1. dicobalt boride in #140, Ge_Co center, 1 in 16: PBEsol+DMFT largest lasting magnetic moment of any d shell in the paramagnetic regime 0.476 μB, maximum instantaneous local moment of a d shell 1.499 μB